Simulation summary

Task: estimate the r²SCAN result for As12Fe4Na (#204).
Answer: maximum magnetic moment on an individual atom 1.16 μB, spontaneous magnetization 0.00 T, modulus of the electron spin polarization P(EF) 0.00 % and E(lowest non-FM order) − E(FM) -6 meV per magnetic atom

Task: estimate the r2SCAN+U result for CoO10P2Ti2 (#14) (remark: the magnetic order is undecided).
Answer: maximum magnetic moment on an individual atom 2.63 μB, spontaneous magnetization 0.20 T and E(lowest non-FM order) − E(FM) 0.0 meV per magnetic atom

Task: estimate the r2SCAN+U result for Ni4O9V2 (#165).
Answer: maximum magnetic moment on an individual atom 1.66 μB, spontaneous magnetization 0.00 T and E(lowest non-FM order) − E(FM) -9 meV per magnetic atom

Task: estimate the r²SCAN result for Cr2NRh2 (#123).
Answer: maximum magnetic moment on an individual atom 2.23 μB, spontaneous magnetization 0.00 T, modulus of the electron spin polarization P(EF) 0.00 % and E(lowest non-FM order) − E(FM) -251 meV per magnetic atom

Task: estimate the r2SCAN+U result for O4VW (#60).
Answer: maximum magnetic moment on an individual atom 1.55 μB, spontaneous magnetization 0.55 T, modulus of the electron spin polarization P(EF) 100 % and E(lowest non-FM order) − E(FM) 8 meV per magnetic atom

Task: estimate the r²SCAN result for InSc2 (#194) (remark: the magnetic order is undecided).
Answer: maximum magnetic moment on an individual atom 0.42 μB, spontaneous magnetization 0.16 T, modulus of the electron spin polarization P(EF) 81 % and E(lowest non-FM order) − E(FM) 1 meV per magnetic atom

Q: What does r²SCAN give for Fe3Zn5 (#65)?
A: The maximum magnetic moment on an individual atom is 2.69 μB, the spontaneous magnetization is 0.83 T, the modulus of the electron spin polarization P(EF) is 12 % and the E(lowest non-FM order) − E(FM) is 33 meV per magnetic atom.

Task: estimate the r²SCAN result for pyrochlore O7Ru2Tl2 (remark: the magnetic order is undecided).
Answer: maximum magnetic moment on an individual atom 1.11 μB and spontaneous magnetization 0.00 T

Q: What does OFR2 give for FeMnSi2 (#4)?
A: The maximum magnetic moment on an individual atom is 0.83 μB, the spontaneous magnetization is 0.27 T, the modulus of the electron spin polarization P(EF) is 93 % and the E(lowest non-FM order) − E(FM) is 9 meV per magnetic atom.

Q: What does r²SCAN give for BSe3Y4 (#166) (remark: the magnetic order is undecided)?
A: The maximum magnetic moment on an individual atom is 0.29 μB, the spontaneous magnetization is 0.00 T, the modulus of the electron spin polarization P(EF) is 0.00 % and the E(lowest non-FM order) − E(FM) is -2 meV per magnetic atom.

Task: estimate the r²SCAN result for GeNiU (#62).
Answer: maximum magnetic moment on an individual atom 2.14 μB, spontaneous magnetization 0.00 T, modulus of the electron spin polarization P(EF) 0.00 % and E(lowest non-FM order) − E(FM) -45 meV per magnetic atom

Task: estimate the r2SCAN+U result for CrNbO4 (#109).
Answer: maximum magnetic moment on an individual atom 2.41 μB, spontaneous magnetization 0.00 T and E(lowest non-FM order) − E(FM) -1 meV per magnetic atom